First-principles data

r²SCAN run on IrCu2Al4 (Cmmm), neutral Cu vacancy, 28-atom cell finished: N(E) within ~0.4 eV of EF = 0.237 states/eV per atom
PBEsol run on BeZn2SeTe2 (11-20) surface (P3m1), 6.1 Å film finished: electron affinity (EA) = 3.96 eV
HISS run on intermetallic CrPd6Zn (Pmmm) finished: N(E) within ~0.4 eV of EF = 0.433 states/eV per atom, near-EF spin polarization = -33.04 %, maximum site-projected spin moment = 3.636 μ_B
r2SCAN+rVV10 run on BeCd3S4 (beryllium cadmium sulfide) (I-42m), (100) face, 5.6 Å film finished: valence band maximum below the vacuum level = 5.97 eV
PBEsol run on ScTiTaO6 (P42nm), (100) surface, 9.4 Å film finished: electron affinity (EA) = 4.88 eV
SG4 run on intermetallic Ag12Zn3Sn (P4/mmm), neutral Zn antisite on the Ag site (Zn_Ag) (site 5 of 5), 32-atom cell finished: N(E) within ~0.4 eV of EF = 0.285 states/eV per atom
PBEsol run on BaRhBiO6 (barium rhodium bismuth oxide) (P312), (11-20) face, 5.4 Å film finished: maximum site-projected spin moment = 0.000 μ_B
SevenNet-l3i5 (machine-learned potential) run on CaRu2GeAs (I4mm) finished: arithmetic mean of the Voigt and Reuss shear moduli = 36.00 GPa, E_Hill = 96.70 GPa, second-order elastic constant C11 = 169.7 GPa, second-order elastic constant C12 = 82.22 GPa, second-order elastic constant C13 = 74.93 GPa, second-order elastic constant C33 = 130.6 GPa